Compound & System & Functional & Quadrupolar coupling constant χ of oxygen-17 [MHz] & Spin density integrated over the atom's Voronoi cell [electrons] \\
\hline
θ-Al$_{2}$O$_{3}$ & $\mathrm{V_{Al}}$–$\mathrm{H_{i}}$, charge +1, spin 3/2, on the Al site with 4 O at a mean 1.77 Å, about Cs symmetry, nucleus: O with 3 Al at 1.80 to 1.94 Å, 3.0 Å from the atom with the most spin, mean of 2 alike & r2SCAN on HSE06 geometries & -5.76 & 0.445 \\